Relaxed structures from a DFT study of Sb substituting for Si at the coincidence interface of C54 TiSi2(001) with Ti-terminated TiN(111)

They can include metastable forms and reference structures, such as a clean host or a free molecule. Learned potentials proposed many of the starting structures, and made any amorphous part.

A slab (N57Si84Ti118, net moment 10.7 μB), relaxed in r2SCAN with the first 59 atoms held:
259
Lattice="11.873 4.1324 0 2.3153 12.3972 0 0 0 33.44" pbc="T T F"
N 5.993 2.881 12.629
N 10.833 10.036 12.637
N 9.554 12.662 12.638
N 11.152 15.067 12.637
N 1.489 0.721 12.671
N 3.136 3.07 12.661
N 10.489 5.062 12.72
N 7.623 5.269 12.656
N 4.684 5.479 12.679
N 1.853 5.725 12.714
N 12.097 7.457 12.729
N 9.222 7.666 12.7
N 6.315 7.886 12.724
N 3.45 8.088 12.681
N 7.937 10.29 12.687
N 5.061 10.464 12.736
N 2.166 10.709 12.698
N 12.441 12.46 12.67
N 6.671 12.865 12.661
Ti 6.109 4.567 13.722
Ti 10.93 11.698 13.731
Ti 4.564 2.109 13.843
Ti 7.717 6.919 13.849
Ti 9.324 9.356 13.83
Ti 5.141 12.143 13.834
Ti 1.655 2.391 13.873
Ti 8.968 4.285 13.901
Ti 3.227 4.673 13.916
Ti 4.81 7.104 13.888
Ti 1.941 7.447 13.91
Ti 12.232 9.164 13.885
Ti 3.497 9.743 13.884
Ti 8.077 11.992 13.892
Ti 2.341 12.381 13.874
Ti 12.467 14.15 13.855
Ti 9.672 14.332 13.866
Ti 10.572 6.721 13.986
Ti 6.492 9.552 13.988
Si 6.182 6.657 16.047
Si 10.833 9.557 16.049
Si 13.532 13.508 16.039
Si 8.488 13.602 16.032
Si 1.203 1.204 16.094
Si 3.486 2.709 16.054
Si 8.522 5.519 16.061
Si 8.543 10.79 16.062
Si 3.856 11.013 16.078
Si 10.798 15.091 16.07
Ti 6.071 3.892 16.218
Si 3.765 5.577 16.19
Si 1.316 6.602 16.196
Ti 10.915 12.4 16.217
Ti 1.279 3.96 16.28
Ti 10.782 3.991 16.3
Ti 3.899 8.213 16.301
Ti 8.494 8.15 16.286
Ti 6.212 12.269 16.264
Si 6.184 9.599 16.443
Si 10.831 6.714 16.457
Ti 4.488 2.155 6.504
Ti 1.608 2.373 6.511
Ti 8.991 4.333 6.507
Ti 6.106 4.551 6.503
Ti 3.222 4.767 6.507
Ti 10.603 6.722 6.513
Ti 7.722 6.941 6.51
Ti 4.84 7.161 6.512
Ti 1.958 7.377 6.51
Ti 12.215 9.114 6.511
Ti 9.335 9.328 6.511
Ti 6.455 9.548 6.514
Ti 3.575 9.77 6.515
Ti 10.95 11.723 6.502
Ti 8.069 11.939 6.505
Ti 5.189 12.158 6.512
Ti 2.312 12.38 6.511
Ti 12.569 14.12 6.505
Ti 9.687 14.336 6.499
N 2.988 1.429 7.669
N 7.487 3.607 7.662
N 4.602 3.824 7.663
N 1.723 4.041 7.671
N 11.983 5.781 7.675
N 9.105 5.998 7.674
N 6.219 6.217 7.67
N 3.337 6.436 7.67
N 10.717 8.386 7.674
N 7.835 8.604 7.674
N 4.955 8.823 7.676
N 2.077 9.044 7.673
N 12.332 10.782 7.669
N 9.449 10.995 7.667
N 6.569 11.213 7.671
N 3.691 11.435 7.677
N 11.066 13.393 7.661
N 8.183 13.608 7.662
N 12.685 15.787 7.67
Ti 1.488 0.704 8.904
Ti 5.984 2.88 8.884
Ti 3.102 3.097 8.897
Ti 10.485 5.057 8.91
Ti 7.602 5.276 8.893
Ti 4.717 5.49 8.892
Ti 1.841 5.707 8.904
Ti 12.099 7.447 8.909
Ti 9.216 7.665 8.908
Ti 6.334 7.882 8.91
Ti 3.455 8.1 8.91
Ti 10.832 10.054 8.895
Ti 7.947 10.27 8.903
Ti 5.069 10.488 8.909
Ti 2.19 10.711 8.903
Ti 12.447 12.45 8.89
Ti 9.564 12.664 8.885
Ti 6.682 12.879 8.895
Ti 11.183 15.062 8.893
N 4.486 2.15 10.164
N 1.604 2.374 10.188
N 8.989 4.336 10.173
N 6.1 4.553 10.16
N 3.214 4.766 10.177
N 10.604 6.72 10.19
N 7.723 6.94 10.186
N 4.831 7.161 10.185
N 1.955 7.378 10.178
N 12.216 9.111 10.184
N 9.33 9.321 10.183
N 6.448 9.542 10.194
N 3.571 9.766 10.191
N 10.947 11.72 10.165
N 8.058 11.936 10.171
N 5.184 12.153 10.183
N 12.565 14.125 10.172
N 9.678 14.332 10.156
N 14.18 16.515 10.19
Ti 7.493 3.609 11.425
Ti 4.593 3.826 11.432
Ti 6.208 6.224 11.443
Ti 12.336 10.777 11.444
Ti 9.438 10.984 11.431
Ti 11.062 13.397 11.428
Ti 8.186 13.605 11.437
Ti 2.983 1.427 11.451
Ti 1.724 4.044 11.482
Ti 11.985 5.787 11.489
Ti 9.107 5.997 11.475
Ti 3.337 6.426 11.472
Ti 10.722 8.378 11.473
Ti 7.82 8.6 11.484
Ti 4.952 8.829 11.498
Ti 2.057 9.044 11.457
Ti 6.563 11.204 11.478
Ti 3.681 11.436 11.461
Ti 12.684 15.79 11.473
Ti 4.932 1.941 18.237
Ti 12.068 14.342 18.235
Si 7.368 3.345 18.29
Si 2.593 3.356 18.337
Si 4.874 4.689 18.311
Ti 7.313 6.076 18.32
Si 2.537 8.792 18.338
Ti 9.691 10.207 18.313
Si 2.576 11.588 18.323
Si 12.117 11.599 18.307
Si 9.62 12.947 18.287
Si 4.858 12.963 18.304
Si 9.643 4.727 18.38
Ti 2.558 6.073 18.39
Ti 12.094 6.056 18.424
Si 4.995 7.457 18.408
Si 9.687 7.473 18.43
Si 7.311 8.81 18.423
Si 12.009 8.814 18.394
Ti 4.899 10.227 18.409
Si 7.353 11.555 18.36
Si 4.991 3.321 20.437
Si 7.245 12.958 20.439
Si 12.007 12.963 20.43
Ti 9.651 14.343 20.438
Si 12.061 15.72 20.442
Si 0.168 0.519 20.509
Ti 2.568 1.947 20.476
Si 2.531 4.681 20.504
Si 7.273 4.665 20.468
Ti 4.936 6.052 20.504
Ti 9.685 6.071 20.526
Si 7.34 7.446 20.517
Si 2.593 7.468 20.5
Si 12.094 7.477 20.514
Si 4.904 8.806 20.511
Si 9.654 8.839 20.515
Ti 2.555 10.2 20.478
Ti 7.312 10.212 20.518
Ti 12.065 10.227 20.489
Si 4.956 11.632 20.499
Si 9.721 11.622 20.455
Si 1.368 2.631 22.645
Si 6.12 2.624 22.594
Ti 3.776 4.009 22.605
Ti 8.533 4.014 22.595
Si 1.411 5.392 22.632
Si 6.184 5.39 22.611
Si 10.941 5.407 22.603
Si 3.707 6.762 22.621
Ti 6.117 8.135 22.632
Ti 10.876 8.143 22.631
Si 3.759 9.522 22.637
Si 6.059 10.88 22.599
Si 10.814 10.877 22.579
Ti 3.722 12.275 22.631
Ti 8.47 12.273 22.591
Ti 13.215 12.273 22.599
Si 6.132 13.665 22.573
Si 10.875 13.662 22.557
Si 13.189 15.024 22.575
Si 8.47 6.759 22.656
Si 8.517 9.516 22.656
Si 3.795 2.596 24.716
Ti 10.918 4.015 24.716
Si 3.773 5.396 24.74
Si 10.911 6.735 24.745
Si 6.085 9.556 24.742
Si 10.846 9.553 24.736
Ti 6.097 12.277 24.712
Ti 10.838 12.269 24.701
Si 8.534 13.662 24.735
Si 13.231 13.69 24.714
Si 10.828 14.989 24.708
Si 1.47 1.256 24.773
Ti 1.392 4.02 24.838
Ti 6.156 4.012 24.786
Si 8.585 5.369 24.76
Si 6.116 6.739 24.75
Si 1.3 6.777 24.752
Ti 3.724 8.129 24.814
Si 3.665 10.886 24.772
Si 8.409 10.907 24.757
Ti 8.491 8.135 24.852
Si 7.508 3.314 26.828
Ti 2.513 6.078 26.831
Ti 7.382 6.07 26.846
Si 2.351 8.857 26.837
Ti 5.053 1.96 26.871
Si 2.788 3.193 26.858
Si 9.767 4.648 26.921
Si 4.799 4.76 26.892
Ti 12.171 6.094 26.879
Si 9.899 7.331 26.884
Si 5.104 7.364 26.898
Si 7.097 8.954 26.879
Si 11.864 8.965 26.88
Ti 4.835 10.197 26.892
Ti 9.583 10.191 26.865
Si 11.991 11.624 26.911
Si 2.494 11.656 26.91
Si 7.227 11.661 26.92
Si 4.989 12.893 26.932
Si 9.675 12.893 26.876
Ti 12.02 14.336 26.893
